Calculated properties

Calculations on O-site Si (SiO) in corundum-type gallium oxide with hybrid DFT (HSE06) (remark: this charge state isn't settled) yield a nearest-neighbour Si–O distance, charge state 0 of 1.78 Å, a Si off-site displacement, q = 0 of 0.90 Å, a nearest-neighbour Si–Ga distance, charge state -2 of 2.16 Å and a Si off-site displacement, q = -2 of 0.05 Å.
Calculations on Si on Zn's site in wurtzite ZnO (space group P63mc) with hybrid DFT (HSE06) yield a nearest-neighbour Si–O distance, charge state +2 of 1.66 Å and a Si off-site displacement, q = +2 of 0.01 Å.
With DFT (r2SCAN), we obtain for Zr-site Si (SiZr) in tetragonal zirconia (remark: this charge state isn't settled) a nearest-neighbour Si–O distance, charge state +4 of 1.67 Å, a Si off-site displacement, q = +4 of 0.84 Å, a nearest-neighbour Si–O distance, charge state +3 of 1.66 Å, a Si off-site displacement, q = +3 of 0.76 Å, a nearest-neighbour Si–O distance, charge state 0 of 1.68 Å and a Si off-site displacement, q = 0 of 0.00 Å.
With DD-RSH-CAM, we obtain for O-site Si (SiO) in YAG (YAG) a nearest-neighbour Si–O distance, charge state +6 of 1.63 Å, a Si off-site displacement, q = +6 of 2.41 Å, a nearest-neighbour Si–O distance, charge state +4 of 1.67 Å, a Si off-site displacement, q = +4 of 1.62 Å, a nearest-neighbour Si–O distance, charge state +2 of 1.68 Å and a Si off-site displacement, q = +2 of 1.38 Å.
Calculations on O-site Si (SiO) in monoclinic hafnium oxide (at the 4e position, surrounded by 3 hafnium and 1 oxygen atoms averaging 2.19 Å away) with hybrid DFT (HSE06) yield a nearest-neighbour Si–O distance, charge state 0 of 1.77 Å, a Si off-site displacement, q = 0 of 1.27 Å, a nearest-neighbour Si–Hf distance, charge state -2 of 2.44 Å, a Si off-site displacement, q = -2 of 1.31 Å, a nearest-neighbour Si–Hf distance, charge state -3 of 2.41 Å and a Si off-site displacement, q = -3 of 1.31 Å.
With DFT (r2SCAN), we obtain for Ta-site Si (SiTa) in B-tantalum pentoxide a nearest-neighbour Si–O distance, charge state +3 of 1.62 Å and a Si off-site displacement, q = +3 of 1.62 Å.
With DFT (r2SCAN), we obtain for an interstitial Si atom (Si_i) in ZnInGaO4 (indium gallium zinc oxide) (space group R3m, no. 160) (remark: this charge state isn't settled) a nearest-neighbour Si–O distance, charge state +2 of 1.69 Å.
Calculations on O-site Si (SiO) in tetragonal tin monoxide with hybrid DFT (HSE06) yield a nearest-neighbour Si–O distance, charge state 0 of 1.76 Å, a Si off-site displacement, q = 0 of 0.81 Å, a nearest-neighbour Si–Sn distance, charge state -2 of 2.55 Å and a Si off-site displacement, q = -2 of 0.08 Å.
With DD-RSH-CAM, we obtain for Hf-site Si (SiHf) in HfZrO4 (HZO) (space group P2_1, no. 4) (ordered alloy) (remark: this charge state isn't settled) a nearest-neighbour Si–O distance, charge state +4 of 1.67 Å, a Si off-site displacement, q = +4 of 0.77 Å, a nearest-neighbour Si–O distance, charge state +2 of 1.66 Å, a Si off-site displacement, q = +2 of 0.57 Å, a nearest-neighbour Si–O distance, charge state 0 of 1.73 Å and a Si off-site displacement, q = 0 of 0.27 Å.
Calculations on an interstitial Si atom (Si_i) in rutile germanium dioxide (space group P4_2/mnm, no. 136) with DD-RSH-CAM yield a nearest-neighbour Si–O distance, charge state +4 of 1.60 Å and a nearest-neighbour Si–O distance, charge state +2 of 1.65 Å.
Calculations on O-site Si (SiO) in Dy2O3 (dysprosium oxide) (space group Ia-3, no. 206) with DFT (r2SCAN) (remark: this charge state isn't settled) yield a nearest-neighbour Si–O distance, charge state +6 of 1.63 Å, a Si off-site displacement, q = +6 of 2.36 Å, a nearest-neighbour Si–O distance, charge state +5 of 1.63 Å, a Si off-site displacement, q = +5 of 2.41 Å, a nearest-neighbour Si–O distance, charge state +4 of 1.68 Å and a Si off-site displacement, q = +4 of 2.35 Å.
Calculations on an interstitial Si atom (Si_i) in cubic scandium oxide (space group Ia-3, no. 206) with DFT (r2SCAN) yield a nearest-neighbour Si–O distance, charge state +4 of 1.62 Å, a nearest-neighbour Si–O distance, charge state +2 of 1.70 Å, a nearest-neighbour Si–O distance, charge state 0 of 1.69 Å, a nearest-neighbour Si–O distance, charge state -1 of 1.69 Å and a nearest-neighbour Si–O distance, charge state -2 of 1.71 Å.
Calculations on O-site Si (SiO) in macedonite (lead titanate) (lattice site of multiplicity 1 and Wyckoff letter b, bonded to 1 Ti, bond lengths averaging 1.76 Å) with DD-RSH-CAM (remark: this charge state isn't settled) yield a nearest-neighbour Si–O distance, charge state +6 of 1.67 Å, a Si off-site displacement, q = +6 of 3.59 Å, a nearest-neighbour Si–Ti distance, charge state -2 of 2.33 Å and a Si off-site displacement, q = -2 of 0.13 Å.